Calculated properties

Formula; Case; Method; Result
gaseous HfH2F⁺; singlet, cation of: fluorodihydridohafnium; ωB97X-D3(BJ); "Hf–H distance (center to ligand) 1.791 Å; r(Hf-F) 1.826 Å; fluorine–hafnium–hydrogen angle 103 degrees; H-Hf-H bond angle 104 degrees"
gaseous HfHCl3⁻; doublet, anion of: trichlorohydridohafnium; ωB97X-D3(BJ); "r(Hf-H) 1.884 Å; Hf–Cl distance (center to ligand) 2.422 Å; smallest chlorine–hafnium–chlorine angle 101 degrees; max. bond angle Cl-Hf-Cl 142 degrees; Cl-Hf-H bond angle (min.) 93 degrees; maximum bond angle θ(Cl-Hf-H) 133 degrees"
gaseous HfHCl3⁺; doublet, cation of: trichlorohydridohafnium; ωB97X-D3(BJ); "r(Hf-H) 1.973 Å; shortest center-to-ligand Hf-Cl distance 2.264 Å; longest center-to-ligand Hf–Cl distance 2.365 Å; smallest chlorine–hafnium–chlorine angle 118 degrees; max. bond angle Cl-Hf-Cl 121 degrees; Cl-Hf-H bond angle (min.) 49 degrees"
the gas-phase reaction HfI4 + SiH(OSiH3)3 → HfHI3 + SiI(OSiH3)3; "second reactant: a molecular model of a hydride; surface modeled: silica"; ωB97X-D3(BJ); "distance between the newly bonded Hf and H atoms in the first product 1.82 Å; Hf–H Mayer bond order in the first product (new bond) 0.99; net atomic charge of Hf in the first product by Hirshfeld partitioning 0.46 e; length of the new silicon–iodine bond in the second reaction product 2.43 Å; Si–I Mayer bond order in the second product (new bond) 1.07; Hirshfeld charge of the reaction-site Si atom in the second product 0.53 e"
gas-phase reaction Hf(CH3)2Cp2 + SiH(OSiH3)3 → HfH(CH3)Cp2 + Si(CH3)(OSiH3)3; "second reactant: a molecular model of a hydride; surface modeled: silica"; ωB97X-D3(BJ); "distance between the newly bonded Hf and H atoms in the first product 1.86 Å; Hf–H Mayer bond order in the first product (new bond) 0.96; net atomic charge of Hf in the first product by Hirshfeld partitioning 0.47 e; length of the new silicon–carbon bond in the second reaction product 1.84 Å; Si–C Mayer bond order in the second product (new bond) 1.22; Hirshfeld charge of the reaction-site Si atom in the second product 0.57 e"
gaseous HfH⁻; triplet, anion of: hafnium monohydride; ωB97X-D3(BJ); r(Hf-H) 1.977 Å
gaseous HfH3Cl; name: chlorotrihydridohafnium; ωB97X-D3(BJ); "Hf–H distance (center to ligand) 1.844 Å; r(Hf-Cl) 2.320 Å; chlorine–hafnium–hydrogen angle 110 degrees; H-Hf-H bond angle 109 degrees"
gaseous HfH2F⁻; singlet, anion of: fluorodihydridohafnium; ωB97X-D3(BJ); "Hf–H distance (center to ligand) 1.928 Å; r(Hf-F) 1.937 Å; fluorine–hafnium–hydrogen angle 112 degrees; H-Hf-H bond angle 136 degrees"